Calculated properties

InGaZnO4 quenched into the amorphous state at 3 K ps⁻¹, In atom (neighbours O at 2.07, 2.08, 2.14, 2.21, 2.38 and 2.38 Å; nearest metal Zn at 3.07 Å; 2.69 Å from the defect) at interstitial H (charge +1; as a hydroxyl; nearest metals Ga at 2.5 Å, Ga at 2.5 Å, In at 2.7 Å, In at 2.7 Å and In at 3.0 Å) by HSE06 ΔSCF on r2SCAN geometries (remark: not checked against measurements; a learned potential made the glass; without the cell's charged background, about 0.2 eV higher per unit of positive charge) → ΔEB(In 3d) with respect to the pristine-film In average 0.23 eV